Be3SiO (C2/c); r2SCAN+rVV10; shear modulus 64 GPa; E-modulus 157 GPa
RbNa7C8O16 (P1); r2SCAN+rVV10; cell volume per atom 12.0 Å³/atom
Zr2Hg3 (I4/mmm); GGA-PBEsol; cell volume per atom 20.6 Å³/atom
cesium molybdenum oxide (Cs2Mo3O10) (C2/c); r²SCAN; cell volume per atom 19.5 Å³/atom
Ca-Y-Ni-Ga compound CaYNiGa3 (I-4m2); r²SCAN; bulk modulus B 68 GPa
Zr5Si6Se4 (P4/n); r²SCAN; magnetic moment 0.00 Bohr magnetons per atom
Li2SrO4 (C2/m); HSE; formation energy per atom -1.58 eV/atom
NbMo7 (P4/mmm), (100) surface; r²SCAN (remark: on the NbMo3 side of (100), next to Mo and Nb); dissociative chemisorption energy of H2O with fragments on neighbouring sites at the r²SCAN level -2.40 eV